Hf(NEtMe)4 adsorbed on hydroxylated rutile SnO2(110), with 4.7 terminal OH and 4.7 bridging OH per nm², coverage 0.58 per nm², intact / r2SCAN+rVV10 (remark: the gap nearly closes, so it's sensitive to the cell and method; at best metastable, as a reacted form is lower in r2SCAN+rVV10) / nonlocal vdW term of the adsorption energy: -0.99 eV